## GeSnO$_3$ in No. 160
HSE06 results
bulk modulus: 122 GPa

## NiLuC$_2$ in No. 129
HSE06 results
bulk modulus: 187 GPa

## Ga$_4$B$_2$As$_5$Sb in No. 156
r2SCAN results
bulk modulus: 79 GPa

## CoLaAs in No. 109, constrained to the LaPtAs lattice
PBEsol results
bulk modulus: 54 GPa

## AgZn5 in P-62m
r2SCAN results
bulk modulus: 101 GPa

## CuZrMg$_2$ in No. 63
SevenNet-l3i5 (machine-learned potential) results
bulk modulus: 67 GPa

## CuPt in No. 59
PET-OMAD-S (machine-learned potential) results
bulk modulus: 204 GPa

## Ga3PAsSb in P3m1, P3m1 order with 25% unlike pairs
PET-MAD-S 1.6 (machine-learned potential) results
bulk modulus: 61 GPa

## barium ruthenate (BaRuO$_3$) in No. 11
PBEsol results
bulk modulus: 132 GPa

## Ga$_6$Fe$_6$Mn in No. 71
PET-OMat-S (machine-learned potential) results
bulk modulus: 119 GPa

## AuYSi in No. 194
PET-OMat-S (machine-learned potential) results
bulk modulus: 93 GPa

## AlZn$_2$Nb in No. 123
PET-MAD-S 1.6 (machine-learned potential) results
bulk modulus: 127 GPa

## NbSSe in No. 160
rVV10 results
bulk modulus: 48 GPa

## Cr$_5$MgTe$_8$ in No. 216
MACE-MPA-0 (machine-learned potential) results
bulk modulus: 51 GPa

## Mg$_2$CaS$_3$ in No. 12
HSE12 results
bulk modulus: 73 GPa

## AgCo$_4$Ti$_5$ in No. 123
EAM (force field) results
remark: doubtful: it relaxed to a cell whose proportions differ from the given one's by over 8%
bulk modulus: 129 GPa